Calculated properties

When Sc on Ti's site in anatase TiO2 in I41/amd is calculated with hybrid DFT (HSE06), the closest scandium–oxygen distance, charge state +1 is 2.01 Å and the off-center displacement of Sc (charge state +1) is 0.10 Å.
When Sc on W's site in WO3 in P21/c is calculated with hybrid DFT (HSE06) (remark: this charge state isn't settled), the closest scandium–oxygen distance, charge state +3 is 1.87 Å, the off-center displacement of Sc (charge state +3) is 0.79 Å, the closest scandium–oxygen distance, charge state +2 is 1.90 Å, the off-center displacement of Sc (charge state +2) is 0.80 Å, the closest scandium–oxygen distance, charge state +1 is 1.95 Å and the off-center displacement of Sc (charge state +1) is 0.57 Å.
When Sc on Ba's site in tetragonal BaTiO3 in P4mm is calculated with hybrid DFT (HSE06) (remark: the perfect host is probably unstable at 0 K), the closest scandium–oxygen distance, charge state +1 is 2.04 Å and the off-center displacement of Sc (charge state +1) is 0.92 Å.